Calculated properties

Formula; Symmetry; System; Functional; Remark; Work function Φ [eV]
Sr2Cu; No. 12; (010)-oriented surface, 8.6 Å slab; GGA-PBEsol; -; 2.77
PtTa2Se6; -; Ta-site Sn in a sheet, 1 in every 6 substituted; GGA-PBEsol; -; 5.27
γ-MoNi3; -; (001)-oriented surface, 4.4 Å slab; r²SCAN; -; 4.98
NbW8; No. 139; (100)-oriented surface, 19.0 Å slab; HSE; -; 4.34
Ta2Nb; -; (10-10)-oriented film, approximately 12 Å thick, {211} in cubic notation, with chromium replacing the outermost tantalum; r²SCAN; doubtful; 4.03
MoPt2; No. 71; (100)-oriented surface, 6.9 Å slab; GGA-PBEsol; -; 4.96
ordered InP0.5Sb0.5; No. 11; (010)-oriented surface, 11.0 Å slab; r²SCAN+D3(BJ); -; 4.27
Hf2AlN; No. 166; (11-20)-oriented surface, 4.7 Å slab; SOGGA; -; 3.50